Calculations on Ni3CaSr2Si6 (space group C2/m, monoclinic) with rVV10 (remark: doubtful: it includes the strain energy of another functional's geometry) yield a ΔE_mix vs. R-3m SrNiSi2 and R-3m CaNiSi2 of 5.062 meV atom⁻¹.